crystal & space group & theory & result \\
\hline
ordered Mg$_{0.125}$Cd$_{0.5}$Zn$_{0.375}$S & P3m1 & r2SCAN & lattice constant a 3.997 Å; lattice constant c 26.39 Å; density 4.215 g/cm³; mean distance to the nearest neighbour 2.418 Å; shortest distance from Mg to its first shell of neighbours 2.436 Å; longest distance from Mg to its first shell of neighbours 2.444 Å \\
Li$_3$AgLu$_4$Te$_8$ & P$\bar{3}$m1 & r2SCAN & lattice constant a 8.528 Å; lattice constant c 7.067 Å; density 6.900 g/cm³; mean distance to the nearest neighbour 3.026 Å \\